Computed values

Formula; Space group; System; Method; Relative energy taking the C2 atomic ordering with 54% unlike-species pairs as zero [meV atom⁻¹]
Si₂SO₃; C2, #5; ordered, space group C2, 38% unlike pairs; r²SCAN; -22.45